Computed values

Within ωB97M-V/SMD//B3LYP-D4, the intermediate in the aqueous cleavage of the Si-Cl bond of Si(OSiH3)2(OH)-Cl (a cluster model of SiO2 with leftover Cl) by F⁻ (3 further explicit waters, etchant at 1 mol/L, associative path; at this point: adduct) is found to have a Si-Cl Wiberg bond order (bond to the leaving group) of 0.41, an intrinsic atomic orbital charge on the central Si of 1.85 e, an intrinsic atomic orbital charge on the leaving Cl of -0.62 e and a Si-F Wiberg bond order (new bond) of 0.48.
the first intermediate in the aqueous cleavage of the Si-Cl bond of SiCl2(OH)-Cl by water (helped by HF) (3 further explicit waters, etchant at 1 mol/L, associative path; at this point: adduct) was studied in ωB97M-V/SMD//B3LYP-D4, where its Si-Cl Wiberg bond order (bond to the leaving group) equals 0.81, its intrinsic atomic orbital charge on the central Si equals 1.43 e and its intrinsic atomic orbital charge on the leaving Cl equals -0.37 e.
Si(OSiH₃)₂(OH)-Cl in water (before any attack on the bond shown by the dash) was studied in ωB97M-V/SMD//B3LYP-D4, where its Si-Cl Wiberg bond order (bond to the leaving group) equals 0.83, its intrinsic atomic orbital charge on the central Si equals 1.80 e, its intrinsic atomic orbital charge on the leaving Cl equals -0.38 e, its HOMO energy equals -11.177 eV and its LUMO energy (may be a diffuse state) equals 0.608 eV.
Within ωB97M-V/SMD//B3LYP-D4, the intermediate in the aqueous cleavage of the Si-Cl bond of SiH2(SiH3)-Cl (a cluster model of silicon after a halogen's etch) by water (helped by HF) (3 further explicit waters, etchant at 1 mol/L, associative path; at this point: adduct) is found to have a Si-Cl Wiberg bond order (bond to the leaving group) of 0.39, an intrinsic atomic orbital charge on the central Si of 0.70 e, an intrinsic atomic orbital charge on the leaving Cl of -0.62 e and a Si-O Wiberg bond order (new bond) of 0.43.
Within ωB97M-V/SMD//B3LYP-D4, the first transition state in the aqueous cleavage of the Si-Cl bond of SiCl2(OH)-Cl by OH⁻ (3 further explicit waters, etchant at 1 mol/L, associative path; at this point: Si-O forms) is found to have a Si-Cl Wiberg bond order (bond to the leaving group) of 0.76, an intrinsic atomic orbital charge on the central Si of 1.38 e, an intrinsic atomic orbital charge on the leaving Cl of -0.41 e and a Si-O Wiberg bond order (forming bond) of 0.25.
Within ωB97M-V/SMD//B3LYP-D4, the second intermediate in the aqueous cleavage of the Si-Cl bond of SiCl3-Cl by water (helped by HF) (3 further explicit waters, etchant at 1 mol/L, associative path; at this point: adduct) is found to have a Si-Cl Wiberg bond order (bond to the leaving group) of 0.64, an intrinsic atomic orbital charge on the central Si of 1.35 e and an intrinsic atomic orbital charge on the leaving Cl of -0.51 e.